Simulation summary

compound & symmetry & system & functional & remark & result \\
\hline
NiSi & Pnma & tungsten atoms randomly occupying nickel lattice sites, 12.0 defects per 100 lattice sites, i.e. 24% of the Ni sublattice & r²SCAN on PBEsol geometries & a cell changed shape, which a film might not allow & approximate Ni share of the projected DOS at the Fermi level 56 %; approximate Si share of the projected DOS at the Fermi level 14 %; approximate W share of the projected DOS at the Fermi level 31 % \\
CoSi2 & Fm-3m & randomly placed interstitial C atoms, 12.1 per 100 lattice sites, begun on the site that a DFT search chose, begun with parallel moments & DFT-PBEsol & the interstitials may not be on their most stable site; many defects may have changed form on relaxing; some light atoms bonded to each other; not fully relaxed & approximate Co share of the projected DOS at the Fermi level 71 %; approximate Si share of the projected DOS at the Fermi level 20 %; approximate C share of the projected DOS at the Fermi level 8 % \\